Ru (0001), bare, reaction [C2H5O]* + HfCp(NMe2)3 → NMe2* + [C2H5O]Hf(C5H5)(NMe2)2 (HfCp(NMe2)3 = (cyclopentadienyl)tris(dimethylamido)hafnium) at a full inhibitor layer of ethanol (bound by EtOH → C2H5O* + ½ H2; 5.7 per nm²), less one molecule per cell,, surface cell area 1.57 nm², p = 10 Pa / transition-state theory on r2SCAN+rVV10 (remark: not checked against measurements; from a constrained structure, not a true saddle; the products lie above the transition state; the separated products may be too high; with estimated vibrations) / log10 of the net rate per site in s⁻¹ at 150 °C, ignoring competing reactions: -6.8 / log10 of the net rate per site in s⁻¹ at 250 °C, ignoring competing reactions: -6.9 / log10 of the net rate per site in s⁻¹ at 350 °C, ignoring competing reactions: -6.9
amorphous SiO2 surface bearing 4.1 OH groups per nm², reaction [C2H3O2]* + Ru(EtCp)(dmpd) → dmpd* + [C2H3O2]Ru(EtCp)* (Ru(EtCp)(dmpd) = (2,4-dimethylpentadienyl)(ethylcyclopentadienyl)ruthenium) at a full inhibitor layer of acetic acid (bound by AcOH + OH* → C2H3O2* + H2O; 3.4 per nm²), surface cell area 1.45 nm², p = 10 Pa / transition-state theory on r2SCAN+rVV10 (remark: not checked against measurements; a higher saddle may lie on the way; crowded by its periodic images; from a constrained structure, not a true saddle; one patch of a glass that a learned potential made; the slab has a lower form; with estimated vibrations) / log10 of the net rate per site in s⁻¹ at 150 °C, ignoring competing reactions: -29.1 / log10 of the net rate per site in s⁻¹ at 250 °C, ignoring competing reactions: -23.9 / log10 of the net rate per site in s⁻¹ at 350 °C, ignoring competing reactions: -20.3
amorphous HfO2 with 6.7 OH per nm², reaction O-H* + SiH3Me → O-SiH2Me* + H2 (SiH3Me = methylsilane), 1.19 nm² cell, gas at 10 Pa / transition-state theory on HSE06-D3(BJ)//r2SCAN+rVV10 (remark: r2SCAN+rVV10 missed its lab check on sticking probabilities; one patch of a glass that a learned potential made; other bonds change too) / log10 of the net rate per site in s⁻¹ at 150 °C, ignoring competing reactions: -1.4 / log10 of the net rate per site in s⁻¹ at 250 °C, ignoring competing reactions: -1.2 / log10 of the net rate per site in s⁻¹ at 350 °C, ignoring competing reactions: -1.0 / log10 of the net rate per site in s⁻¹ at 450 °C, ignoring competing reactions: -0.9
a-Si3N4 with 4.3 NH2/nm² and 4.3 NH/nm², reaction [C11H19O2]* + MoCl5 → Cl* + [C11H19O2]MoCl4 at a full inhibitor layer of 2,2,6,6-tetramethyl-3,5-heptanedione (enol) (bound by Hthd + NH2* → C11H19O2* + NH3; 1.7 per nm²), less one molecule per cell,, surface cell area 1.16 nm², p = 10 Pa / transition-state theory on rev-vdW-DF2//r2SCAN+rVV10 (remark: not checked against measurements; a higher saddle may lie on the way; from a constrained structure, not a true saddle; its edge-sharing tetrahedra may be unusually reactive; its electronic state is in doubt; one patch of a glass that a learned potential made; the adsorbed precursor is ionized, so this holds only at about one per cell; the reference layer relaxed to a lower form; the slab has a lower form; with estimated vibrations) / log10 of the net rate per site in s⁻¹ at 250 °C, ignoring competing reactions: -26.0 / log10 of the net rate per site in s⁻¹ at 400 °C, ignoring competing reactions: -20.7 / log10 of the net rate per site in s⁻¹ at 550 °C, ignoring competing reactions: -17.3
amorphous Al2O3 with 7.2 OH per nm², reaction [C6H5N]H* + HfCl4 → [C6H5N]HfCl3* + HCl at a full inhibitor layer of aniline (bound by aniline + OH* → C6H6N* + H2O; 4.5 per nm²), less one molecule per cell,, 1.11 nm² cell, gas at 10 Pa / transition-state theory on r2SCAN+rVV10 (remark: not checked against measurements; one patch of a glass that a learned potential made; the slab has a lower form; with estimated vibrations) / log10 of the net rate per site in s⁻¹ at 150 °C, ignoring competing reactions: -7.2 / log10 of the net rate per site in s⁻¹ at 250 °C, ignoring competing reactions: -3.5 / log10 of the net rate per site in s⁻¹ at 350 °C, ignoring competing reactions: -2.5
bare W(110), reaction Mo(NMe2)4 → Mo(NMe2)3* + NMe2* (Mo(NMe2)4 = tetrakis(dimethylamido)molybdenum) at a full inhibitor layer of acetic acid (bound by AcOH → C2H3O2* + ½ H2; 7.4 per nm²), less one molecule per cell,, 1.48 nm² cell, gas at 10 Pa / transition-state theory on optB88-vdW//r2SCAN+rVV10 (remark: not checked against measurements; from a constrained structure, not a true saddle; the final products' energy is unknown; the inhibitors move aside, over an unknown barrier; with estimated vibrations) / log10 of the net rate per site in s⁻¹ at 150 °C, ignoring competing reactions: -50.6 / log10 of the net rate per site in s⁻¹ at 250 °C, ignoring competing reactions: -42.1 / log10 of the net rate per site in s⁻¹ at 350 °C, ignoring competing reactions: -36.3